DFT results

w-AlN, pair made of a Li substitutional on Al and a Ti substitutional on Al, charge +1, spin 1, about C1 symmetry, nucleus: Al with 4 N at 1.86 to 1.89 Å, 1.89 Å from the atom with the most spin | PBEsol on HSE06 geometries (remark: the ground state is unsure; the sign means little, as η is near 1) | quadrupole coupling constant C_Q(²⁷Al) -3.39 MHz
α-Al2O3, pair made of a Zr substitutional on Al and a Zr substitutional on Al, charge -1, spin 1/2, about Ci symmetry, nucleus: Al with 6 O at 1.85 to 2.00 Å, 3.55 Å from the atom with the most spin, mean of 2 alike | HSE | quadrupole coupling constant C_Q(²⁷Al) -4.44 MHz | asymmetry parameter η 0.44 | Voronoi spin population of the atom 0.002 electrons | integrated s spin density inside the atomic PAW sphere 0.001 electrons | PAW-sphere p spin population of the atom 0.001 electrons